Computed values

r²SCAN gives Mg4Rh2In3 in C2/m, monoclinic an elastic constant (C11) of 109 GPa, an elastic constant (C12) of 54.9 GPa, an elastic constant (C13) of 38.9 GPa, an elastic constant (C22) of 145 GPa, an elastic constant (C23) of 62.0 GPa and an elastic constant (C33) of 104 GPa.
r²SCAN predicts that Ti4Ta4Mo3 in C2/m, monoclinic has a unscreened plasma energy of free electrons of 3.48 eV, a least unscreened plasma energy over polarisations of 2.58 eV, a lowest plasmon of 10.05 eV, a plasmonic quality −ε1/ε2 at 633 nm of 0.08, a sunlight absorbed by an opaque piece of 37 % and a daylight through a 10 nm film of 20 %.